DFT results

a collision-limit estimate on PBE0-D3(BJ) predicts that the gas-phase reaction GeMe2(OH)2 → GeMe(OH)2 + Me (remark: not checked against measurements) has an upper-bound log10 k(p→∞) at 200 °C, with k in s⁻¹ of -17.1, an upper-bound log10 k(p→∞) at 300 °C, with k in s⁻¹ of -10.9 and an upper-bound log10 k(p→∞) at 400 °C, with k in s⁻¹ of -6.5.
a collision-limit estimate on PBE0-D3(BJ) gives the gas-phase reaction MoO(NEt2)4 → MoO(NEt2)3 + NEt2 (remark: not checked against measurements) an upper-bound log10 k(p→∞) at 200 °C, with k in s⁻¹ of 8.0, an upper-bound log10 k(p→∞) at 300 °C, with k in s⁻¹ of 10.4 and an upper-bound log10 k(p→∞) at 400 °C, with k in s⁻¹ of 12.1.
a collision-limit estimate on ωB97M(2)//PBE0-D3(BJ) gives the gas-phase reaction MoCl5(OMe2) → MoCl5 + Me2O (remark: not checked against measurements) an upper-bound log10 k(p→∞) at 200 °C, with k in s⁻¹ of 10.2, an upper-bound log10 k(p→∞) at 300 °C, with k in s⁻¹ of 11.5 and an upper-bound log10 k(p→∞) at 400 °C, with k in s⁻¹ of 12.4.
a collision-limit estimate on CCSD(T)//PBE0-D3(BJ) predicts that the gas-phase reaction In(tBu)Cl2 → InCl2 + tBu (remark: not checked against measurements) has an upper-bound log10 k(p→∞) at 200 °C, with k in s⁻¹ of -5.7, an upper-bound log10 k(p→∞) at 300 °C, with k in s⁻¹ of -1.3 and an upper-bound log10 k(p→∞) at 400 °C, with k in s⁻¹ of 1.8.
a collision-limit estimate on PBE0-D3(BJ) predicts that the gas-phase reaction TiCl4(NMe3) → TiCl4 + NMe3 (remark: not checked against measurements) has an upper-bound log10 k(p→∞) at 200 °C, with k in s⁻¹ of 11.6 and an upper-bound log10 k(p→∞) at 300 °C, with k in s⁻¹ of 12.8.
a collision-limit estimate on r²SCAN-D4//PBE0-D3(BJ) gives the gas-phase reaction Zr(SiH3)(OMe)3 → Zr(SiH3)(OMe)2 + OMe (remark: not checked against measurements) an upper-bound log10 k(p→∞) at 200 °C, with k in s⁻¹ of -33.5, an upper-bound log10 k(p→∞) at 300 °C, with k in s⁻¹ of -24.3 and an upper-bound log10 k(p→∞) at 400 °C, with k in s⁻¹ of -17.8.
a collision-limit estimate on r²SCAN-D4//PBE0-D3(BJ) gives the gas-phase reaction TiCpEt3 → TiCpEt2 + Et (remark: not checked against measurements) an upper-bound log10 k(p→∞) at 200 °C, with k in s⁻¹ of -2.2, an upper-bound log10 k(p→∞) at 300 °C, with k in s⁻¹ of 1.6 and an upper-bound log10 k(p→∞) at 400 °C, with k in s⁻¹ of 4.3.
a collision-limit estimate on ωB97M-V//PBE0-D3(BJ) predicts that the gas-phase reaction Mo(PF3)5 → Mo(PF3)4 + PF3 (remark: not checked against measurements) has an upper-bound log10 k(p→∞) at 200 °C, with k in s⁻¹ of 0.8, an upper-bound log10 k(p→∞) at 300 °C, with k in s⁻¹ of 3.8 and an upper-bound log10 k(p→∞) at 400 °C, with k in s⁻¹ of 6.0.
a collision-limit estimate on PBE0-D3(BJ) gives the gas-phase reaction MoCl5(hmds) → MoCl5 + hmds (hmds: bis(trimethylsilyl)amido) (remark: not checked against measurements) an upper-bound log10 k(p→∞) at 200 °C, with k in s⁻¹ of 6.5, an upper-bound log10 k(p→∞) at 300 °C, with k in s⁻¹ of 9.1 and an upper-bound log10 k(p→∞) at 400 °C, with k in s⁻¹ of 10.9.
a collision-limit estimate on CCSD(T)//PBE0-D3(BJ) predicts that the gas-phase reaction AsMeCl2 → AsCl2 + Me (remark: not checked against measurements) has an upper-bound log10 k(p→∞) at 200 °C, with k in s⁻¹ of -10.8, an upper-bound log10 k(p→∞) at 300 °C, with k in s⁻¹ of -5.7 and an upper-bound log10 k(p→∞) at 400 °C, with k in s⁻¹ of -2.2.
a collision-limit estimate on CCSD(T)//PBE0-D3(BJ) gives the gas-phase reaction BH2(OiPr) → BH2 + OiPr (remark: not checked against measurements) an upper-bound log10 k(p→∞) at 200 °C, with k in s⁻¹ of -46.6, an upper-bound log10 k(p→∞) at 300 °C, with k in s⁻¹ of -35.2 and an upper-bound log10 k(p→∞) at 400 °C, with k in s⁻¹ of -27.1.
a collision-limit estimate on PBE0-D3(BJ) predicts that the gas-phase reaction As(NCO)3 → As(NCO)2 + NCO (remark: not checked against measurements) has an upper-bound log10 k(p→∞) at 200 °C, with k in s⁻¹ of -16.0, an upper-bound log10 k(p→∞) at 300 °C, with k in s⁻¹ of -9.9 and an upper-bound log10 k(p→∞) at 400 °C, with k in s⁻¹ of -5.7.
a collision-limit estimate on ωB97M-V//PBE0-D3(BJ) gives the gas-phase reaction SnF4(NH3) → SnF4 + NH3 (remark: not checked against measurements) an upper-bound log10 k(p→∞) at 200 °C, with k in s⁻¹ of 4.3, an upper-bound log10 k(p→∞) at 300 °C, with k in s⁻¹ of 6.5 and an upper-bound log10 k(p→∞) at 400 °C, with k in s⁻¹ of 8.0.
a collision-limit estimate on CCSD(T)//PBE0-D3(BJ) gives the gas-phase reaction SeEt2 → SeEt + Et (remark: not checked against measurements) an upper-bound log10 k(p→∞) at 200 °C, with k in s⁻¹ of -9.6, an upper-bound log10 k(p→∞) at 300 °C, with k in s⁻¹ of -4.4 and an upper-bound log10 k(p→∞) at 400 °C, with k in s⁻¹ of -0.8.
a collision-limit estimate on ωB97M(2)//PBE0-D3(BJ) predicts that the gas-phase reaction [InBr]2 → 2 InBr (remark: not checked against measurements) has an upper-bound log10 k(p→∞) at 200 °C, with k in s⁻¹ of 7.2, an upper-bound log10 k(p→∞) at 300 °C, with k in s⁻¹ of 8.9 and an upper-bound log10 k(p→∞) at 400 °C, with k in s⁻¹ of 10.0.
a collision-limit estimate on ωB97M(2)//PBE0-D3(BJ) predicts that the gas-phase reaction Ta(NEt)(OEt)3 → Ta(NEt)(OEt)2 + OEt (remark: not checked against measurements) has an upper-bound log10 k(p→∞) at 200 °C, with k in s⁻¹ of -31.6, an upper-bound log10 k(p→∞) at 300 °C, with k in s⁻¹ of -22.4 and an upper-bound log10 k(p→∞) at 400 °C, with k in s⁻¹ of -16.0.
a collision-limit estimate on ωB97M(2)//PBE0-D3(BJ) predicts that the gas-phase reaction MoF3(OH)2 → MoF3(OH) + OH (remark: not checked against measurements) has an upper-bound log10 k(p→∞) at 200 °C, with k in s⁻¹ of -19.3, an upper-bound log10 k(p→∞) at 300 °C, with k in s⁻¹ of -12.7 and an upper-bound log10 k(p→∞) at 400 °C, with k in s⁻¹ of -8.0.
a collision-limit estimate on ωB97M-V//PBE0-D3(BJ) gives the gas-phase reaction HfCp2F2 → HfCp2F + F (remark: not checked against measurements) an upper-bound log10 k(p→∞) at 200 °C, with k in s⁻¹ of -49.4, an upper-bound log10 k(p→∞) at 300 °C, with k in s⁻¹ of -37.8 and an upper-bound log10 k(p→∞) at 400 °C, with k in s⁻¹ of -29.6.
a collision-limit estimate on CCSD(T)//PBE0-D3(BJ) predicts that the gas-phase reaction AsEt2 → AsEt + Et (remark: not checked against measurements) has an upper-bound log10 k(p→∞) at 200 °C, with k in s⁻¹ of -6.4, an upper-bound log10 k(p→∞) at 300 °C, with k in s⁻¹ of -1.8 and an upper-bound log10 k(p→∞) at 400 °C, with k in s⁻¹ of 1.4.
a collision-limit estimate on ωB97M(2)//PBE0-D3(BJ) predicts that the gas-phase reaction BBr3(PH3) → BBr3 + PH3 (remark: not checked against measurements; at the collision or kT/h limit) has an upper-bound log10 k(p→∞) at 300 °C, with k in s⁻¹ of 13.1.
a collision-limit estimate on PBE0-D3(BJ) predicts that the gas-phase reaction Y(NHMe)3 → Y(NHMe)2 + NHMe (remark: not checked against measurements) has an upper-bound log10 k(p→∞) at 200 °C, with k in s⁻¹ of -20.1, an upper-bound log10 k(p→∞) at 300 °C, with k in s⁻¹ of -13.3 and an upper-bound log10 k(p→∞) at 400 °C, with k in s⁻¹ of -8.5.
a collision-limit estimate on r²SCAN-D4//PBE0-D3(BJ) predicts that the gas-phase reaction Si(tBu)Cl3 → SiCl3 + tBu (remark: not checked against measurements) has an upper-bound log10 k(p→∞) at 200 °C, with k in s⁻¹ of -14.0, an upper-bound log10 k(p→∞) at 300 °C, with k in s⁻¹ of -8.0 and an upper-bound log10 k(p→∞) at 400 °C, with k in s⁻¹ of -3.8.
a collision-limit estimate on ωB97M(2)//PBE0-D3(BJ) gives the gas-phase reaction CdI2 → CdI + I (remark: not checked against measurements) an upper-bound log10 k(p→∞) at 200 °C, with k in s⁻¹ of -14.3, an upper-bound log10 k(p→∞) at 300 °C, with k in s⁻¹ of -8.8 and an upper-bound log10 k(p→∞) at 400 °C, with k in s⁻¹ of -4.9.
a collision-limit estimate on ωB97M-V//PBE0-D3(BJ) predicts that the gas-phase reaction PMe → P + Me (remark: not checked against measurements) has an upper-bound log10 k(p→∞) at 200 °C, with k in s⁻¹ of -14.4, an upper-bound log10 k(p→∞) at 300 °C, with k in s⁻¹ of -9.1 and an upper-bound log10 k(p→∞) at 400 °C, with k in s⁻¹ of -5.3.